DFT results

compound	space group	system	theory	result
BiCa2Cl	R-3m	gap: own, wavelength: 2000, thickness: 500	r2SCAN+rVV10	calculated absorption onset offset E_onset − Eg 0.21 eV; calculated Kane energy EP of the lowest direct interband transition 1.28 eV; spread in the absorption edge across light polarizations 0.77 eV; optical absorption coefficient α at 2000 nm 0.00 per μm; maximum theoretical power conversion efficiency (PCE) of a solar absorber layer 500 nm thick 21.2 %; n at 2000 nm 2.77
AgCdNaSe2	P3m1	gap: HSE06, wavelength: 589, thickness: 500	an independent-particle absorption spectrum (r2SCAN, shifted to HSE06's gap)	calculated absorption onset offset E_onset − Eg 0.03 eV; spread in the absorption edge across light polarizations 0.70 eV; optical absorption coefficient α at 589 nm 3.20 per μm; maximum theoretical power conversion efficiency (PCE) of a solar absorber layer 500 nm thick 21.3 %; n at 589 nm 2.68; optical anisotropy Δn (589 nm) 0.021